First-principles data

According to r²SCAN, Ca₂AgIn (Fm3̄m, No. 225) has a colour CIELAB (L*) of 67, a colour CIELAB (a*) of 5, a colour CIELAB (b*) of -17 and a colour CIELAB (C*) of 18.
At the r²SCAN level, Ni2NbAl (Fm-3m) shows a unscreened plasma energy of free electrons of 3.89 eV, a lowest plasmon of 16.30 eV, a sunlight absorbed by an opaque piece of 48 %, a daylight through a 10 nm film of 24 % and a mean interband ε2 from 800 to 2500 nm of 28.
At the r2SCAN+rVV10 level, BaLaI₄ (C2/c, No. 15) shows a shear modulus of 12.1 GPa, a Young's modulus of 31.1 GPa, a Poisson ratio of 0.29, a density of 5.31 g/cm³, a hydrostatic bulk modulus of 24.4 GPa and a universal anisotropy index of 1.5.
At the HSE06 level, C4H14F5N2Sc (Ibam) shows a calculated band gap of 8.82 eV.
According to r²SCAN, ordered Ba₂.₅Ca₀.₅Mg₂ (P4/mmm, No. 123) has an absorption of a small sphere in water (400 to 700 nm) of 33 μm²/μm³ and an absorption of a small sphere in water (700 to 1350 nm) of 11 μm²/μm³.
According to HSE06, LaCoGeSi (P2₁/m, No. 11) has a calculated band gap of 0.00 eV.
According to r2SCAN+rVV10 shifted to the HSE06 gap, C₁₀H₈Cu₃I₃N₂S (P1̄, No. 2) has a refractive index at 589 nm (at 23° from b) of 2.16, a refractive index at 589 nm (at 18° from a) of 2.29 and a refractive index at 589 nm (at 65° from c) of 2.83.
According to r²SCAN, Fe₇InN₂ (Fm3̄m, No. 225) has an elastic constant (C11) of 316 GPa, an elastic constant (C12) of 133 GPa and an elastic constant (C44) of 66.8 GPa.
According to r2SCAN+rVV10, LaPdSb (P6₃/mmc, No. 194) has a states at the Fermi level of 0.18 per eV per atom.
According to r²SCAN, Ca₂AlOsO₆ (P2₁/c, No. 14) has an electron mass (along b) of 0.87 m_e and an electron mass (along a) of 1.4 m_e.
At the r²SCAN level, BaAuSn (Imm2, No. 44) shows a states at the Fermi level per eV per atom of its element (Ba 5d) of 0.33, a states at the Fermi level per eV per atom of its element (Au 5d) of 0.034, a states at the Fermi level per eV per atom of its element (Sn 5s) of 0.042 and a states at the Fermi level per eV per atom of its element (Sn 5p) of 0.24.
According to r2SCAN+rVV10, PdRe₂O₈ (P3̄, No. 147) has an energy of formation of -1.44 eV/atom.